Calculated properties

compound & symmetry & system & functional & bulk modulus B$_0$ [GPa] \\
\hline
AgCuIn$_2$Se$_2$S$_2$ & P$\bar{4}$ & 2:2 superlattice & PET-OMat-S (machine-learned potential) & 53 \\
Ga$_2$Al$_2$As$_3$Sb & C2 & - & PET-MAD-S 1.6 (machine-learned potential) & 63 \\